- SrPtAl3 (I4mm): r2SCAN with the coupling to phonons Sommerfeld coefficient γ in r2SCAN 6.56 mJ/(mol K²)